Simulation summary

| Formula | Symmetry | Method | Result |
|---|---|---|---|
| Au3Mg2SnY3 | Amm2, no. 38 | DFT (r2SCAN) | ε1 at 633 nm -3.9; imaginary part of the dielectric function at 633 nm 19 |
| BaHfS3 | R-3c | DFT (r2SCAN) | calculated V(∂Eg^dir/∂V) 2.05 eV; bulk modulus of elasticity 80.1 GPa |
| Ba5In5Sn | P-6m2, no. 187 | DFT (r2SCAN) | density of electronic states at εF 0.33 per eV per atom |
| Y4NiBi | P21/m | DFT (r2SCAN) | total spin moment M_spin with spin–orbit coupling (SOC) 0.72 μB per formula unit |
| AgBrCl2 | R-3m, no. 166 | r²SCAN+SOC | spin splitting of the valence band 0.00 meV; valence-band spin-splitting coefficient α 0.00 eV Å; conduction-electron spin splitting 0.00 meV; conduction band spin splitting parameter αc 0.00 eV Å |
| AlB4Mo | Immm, no. 71 | DFT (r2SCAN) | number of electrons in occupied 4d states per Mo atom 5.2; centroid of the occupied Mo 4d PDOS (EF = 0) -3.82 eV; number of electrons in occupied 3p states per Al atom 1.4; centroid of the occupied Al 3p PDOS (EF = 0) -8.73 eV; number of electrons in occupied 2p states per B atom 2.6; centroid of the occupied B 2p PDOS (EF = 0) -6.17 eV |
| CeCo9Ge4 | I4/mcm, no. 140 | DFT (r2SCAN) | calculated band gap Eg 0.00 eV |
| CuGaGeS4 | I-4, no. 82 | hybrid DFT (HSE06) | calculated smallest direct gap 2.76 eV; calculated band gap in the presence of spin-orbit coupling 2.75 eV |